Simulation summary

C8H8Br2N4O2Re in C2/c by r2SCAN+rVV10 -> formation energy -0.26 eV per atom
Tm3Cu4Sn4 in C2/m by r2SCAN -> formation energy -0.53 eV per atom
Sm10S19 in P42/n by r2SCAN -> formation energy -2.10 eV per atom
LaIn2 in P6/mmm by r2SCAN -> formation energy -0.65 eV per atom
La3Te2S2 in C2/m by r2SCAN+rVV10 -> formation energy -2.12 eV per atom
12R-PbI2 by r2SCAN+rVV10 -> formation energy -0.73 eV per atom [measured: PbI2 (P-3m1): formation enthalpy = -175.48 kJ/mol, or -0.60624 eV/atom (298 K)]
TiFeIrAl in F-43m by r2SCAN -> formation energy -0.79 eV per atom
SrCu4Zn9 in I4/mcm by r2SCAN -> formation energy -0.19 eV per atom
Sr2AgAu6Ge in C2/m by r2SCAN -> formation energy -0.43 eV per atom
PaCuGeO in P4/nmm by r2SCAN -> formation energy -1.69 eV per atom
Rb3AgCu2Cl8 in P-3m1 by r2SCAN+rVV10 -> formation energy -1.41 eV per atom
C24H48N2O2 in P-1 by r2SCAN+rVV10 -> formation energy -0.19 eV per atom